crystal	space group	system	theory	remark	result
aqueous cleavage of the Si-O bond of Si(OH)3-OH by water (helped by NH4⁺)	-	3 further explicit waters, etchant at 1 mol/L, associative path	DLPNO-CCSD(T)/CBS//B3LYP-D4 plus ωB97M-V/SMD solvation	this method missed its lab check	ΔG‡ at 25 °C (maximum rise in G from the reactants or any prior minimum) 99.3 kJ mol⁻¹; per-bond log10 TST rate (rate in s⁻¹) for 1 M etchant at T = 25 °C -4.6
adsorbate-free GaN(101̄0)	-	reaction Mg(C5H5)2(g) → MgC5H5* + C5H5* (dissociative adsorption; MgC5H5 goes to the N atom and C5H5 to the Ga atom) at two top atoms that face each other across a trough (bare Ga and bare N), 1.32 nm² cell	HSE06-D3(BJ)//r2SCAN+rVV10	r2SCAN+rVV10 missed its lab check on barriers; a higher saddle may lie on the way; a lower path may exist; crowded by its periodic images; the saddle covers only a later part of the step	E_act, measured from the start of the reaction coordinate 0.42 eV; apparent activation energy (TS relative to the separated reactants) -2.60 eV
reaction Mo(C6H6)* → Mo(cyclo[CCHCHCHCHCH])* + H* on Si-terminated Mo5Si3(110)	-	-	rev-vdW-DF2	this method missed its lab check	activation energy (Ea) relative to the adsorbed reactant state 1.62 eV
diamond-cubic Ge	Fd-3m	C on Ge's site next to a vacancy of Ge, at the measured lattice, charge -1, spin 1/2, about Cs symmetry, nucleus: Ge with 4 Ge at 2.44 to 2.48 Å, 3.55 Å from the atom with the most spin, mean of 2 alike	DD-PBE0 on HSE06 geometries	sensitive to the k-mesh	spin density integrated over the atom's Voronoi cell 0.041 electrons
gas-phase dissociative ionization e⁻ + ZrCl3(dmae) → ZrCl3 + dmae⁺ (rearranged) + 2 e⁻	-	dmae: 2-dimethylaminoethoxo	B2GP-PLYP-D3(BJ)//ωB97X-D3(BJ)	not checked against measurements	Eth (thermochemical, 0 K) 10.43 eV
monoclinic ZrO2	P21/c	Al on Zr's site next to Ta on Zr's site, charge -1, spin 1/2, about C1 symmetry, nucleus: Zr with 7 O at 2.04 to 2.28 Å, 3.4 Å from the atom with the most spin	HSE06	-	spin density integrated over the atom's Voronoi cell 0.007 electrons; s-orbital spin population in the atom's PAW sphere 0.002 electrons; d-orbital spin population in the atom's PAW sphere 0.005 electrons
one Zn atom on free-standing monolayer 1T-TiS2 with one S vacancy in the upper face	-	-	RPBE on r2SCAN+rVV10 geometries	the same calculation in r2SCAN+rVV10 missed its lab check	adsorption energy at the most stable site, relative to the isolated atom (positive = bound) 0.37 eV; energy at the penetration transition state, referenced to the free atom 1.57 eV; energy of the lowest-energy site referenced to the adatom on the pristine sheet -0.13 eV; energy of the penetration transition state referenced to the adatom on the pristine sheet 1.81 eV
hydroxylated α-Al2O3(0001), with 15.3 bridging OH per nm²	-	reaction O-H* + O-B(OH)2* → (O)2B(OH)* + H2O (condensation; following O-H* + BCl3 → O-BCl2* + HCl and then O-BCl2* + H2O → O-BCl(OH)* + HCl and then O-BCl(OH)* + H2O → O-B(OH)2* + HCl; the grafted B is bonded to one O of the surface), 1.37 nm² cell	r2SCAN+rVV10	not checked against measurements; includes a rearrangement after desorption	desorption energy E_des of the gaseous product -0.13 eV